Simulation summary

Within scalar-relativistic r²SCAN, the isolated neutral Co–Y diatomic system (lowest state found, φ defined by V(r) = (Z_1Z_2e²/4πε_0r)φ(r)) (remark: not checked against measurements) is found to have a ratio of the interatomic potential to the unscreened nuclear Coulomb repulsion at 0.25 Å of 0.176, a ratio of the interatomic potential to the unscreened nuclear Coulomb repulsion at 0.3 Å of 0.139, a ratio of the interatomic potential to the unscreened nuclear Coulomb repulsion at 0.35 Å of 0.107, a ratio of the interatomic potential to the unscreened nuclear Coulomb repulsion at 0.4 Å of 0.0854, a ratio of the interatomic potential to the unscreened nuclear Coulomb repulsion at 0.45 Å of 0.0689 and a ratio of the interatomic potential to the unscreened nuclear Coulomb repulsion at 0.5 Å of 0.0558.